{"formula": "Zn₃Pt₂Ce", "sg": "P6/mmm, No. 191", "xc": "PBEsol", "density [g/cm³]": 11.75, "mean distance to the nearest neighbour [Å]": 2.694, "lattice constant a [Å]": 5.263, "lattice constant c [Å]": 4.280, "mean distance from the Pt site to its 12 nearest neighbours [Å]": 2.832}
{"formula": "HfSc₅N₆", "sg": "C2/m, No. 12", "case": "uniaxially strained by -0.5% along [100]", "xc": "r²SCAN", "lattice constant a [Å]": 5.493, "lattice constant b [Å]": 9.566, "lattice constant c [Å]": 5.521, "density [g/cm³]": 5.914, "mean distance to the nearest neighbour [Å]": 2.230, "shortest distance from Hf to its first shell of neighbours [Å]": 2.214}
{"formula": "GeSn₃S₇Te", "sg": "P3m1, No. 156", "case": "at the lattice parameters of HfSn₃S₇Te", "xc": "optB88-vdW", "density of states within about 0.4 eV of the Fermi level [states/eV per atom]": 0.178}
{"formula": "AuKSe₂O₈", "sg": "P1̄, No. 2", "xc": "MACE-MPA-0 (machine-learned potential)", "lowest optical phonon at the zone centre (negative if imaginary) [cm⁻¹]": 49.00}
{"formula": "CaPb₄O₅", "sg": "I4/m, No. 87", "xc": "MACE-MPA-0 (machine-learned potential)", "bulk modulus [GPa]": 49}
{"formula": "CrPbF₆", "sg": "R3̄m, No. 166", "xc": "PBEsol", "computed band gap [eV]": 0.00}
{"formula": "CSi₄", "sg": "Imm2, No. 44", "case": "(001) biaxial strain, ε = +1.5%", "xc": "PBEsol", "remark": "doubtful: the k-mesh, or the interpolation on it, may be too coarse", "density of states within about 0.2 eV of the Fermi level [states/eV per atom]": 0.052}
{"formula": "In₃Cr₂Hf₃", "sg": "Immm, No. 71", "xc": "r²SCAN", "remark": "not the ground state", "density of states within about 0.2 eV of the Fermi level [states/eV per atom]": 0.559, "spin polarisation near the Fermi level [%]": -14.51, "shear modulus (Hill average) [GPa]": 50.00, "Young's modulus (Hill average) [GPa]": 127.9, "largest spin moment on one atom [μB]": 3.193, "Poisson's ratio (Hill average)": 0.280}
{"formula": "LiMgFeO3", "sg": "Imm2", "case": "+1.5% uniaxial strain along [001], other dimensions held", "xc": "r²SCAN", "mean distance to the nearest neighbour [Å]": 2.036, "shortest distance from O to its first shell of neighbours [Å]": 2.027, "longest distance from O to its first shell of neighbours [Å]": 2.272}
{"formula": "Al₃Sc₄Ge", "sg": "Pmm2, No. 25", "xc": "PBEsol", "volume [Å³ per atom]": 19.9}
{"formula": "La₂GdO₄Cl", "sg": "P4/mmm, No. 123", "xc": "HSE06", "hole mass (harmonic mean over directions) [m_e]": 1.440, "largest spin moment on one atom [μB]": 6.915}
{"formula": "In₂MgSiN₄", "sg": "I4̄2m, No. 121", "case": "(001) biaxial strain, ε = +2.4%", "xc": "r²SCAN", "volume [Å³ per atom]": 13.1}
{"formula": "Ni7AgIn4", "sg": "Imm2", "case": "at 10 GPa", "xc": "PBEsol", "volume [Å³ per atom]": 13.3}
{"formula": "SmLiSe₂", "sg": "R3̄m, No. 166", "xc": "r²SCAN", "net moment [μB per atom]": 1.25}
{"formula": "Mg3Pd4Cd2", "sg": "P-3m1", "xc": "MACE-MPA-0 (machine-learned potential)", "elastic constant C44 [GPa]": 21.50, "Poisson's ratio (Hill average)": 0.376, "longitudinal speed of sound in a polycrystal [km/s]": 3.783, "transverse speed of sound in a polycrystal [km/s]": 1.687, "elastic Debye temperature [K]": 218.5}
{"formula": "Sr2GeF8", "sg": "C2/m", "xc": "M08-HX", "computed band gap [eV]": 10.86}